1. precursor complex for the gas-phase SiCl(CH3)3 + SiHCl → CH3Si(CH3)2SiHCl2 insertion, singlet: r2SCAN-D4//ωB97X-D3(BJ) (remark: not checked against measurements) enthalpy relative to the separated reactants at 298 K -39.2 kJ mol⁻¹
2. product complex for the gas-phase ligand-exchange reaction Ir(CH3)F5 + Al(CH3)3 → Ir(CH3)2F4 + Al(CH3)2F, quartet: r2SCAN-D4//ωB97X-D3(BJ) (remark: not checked against measurements; strong spin-orbit coupling is left out) enthalpy relative to the separated reactants at 298 K -410.2 kJ mol⁻¹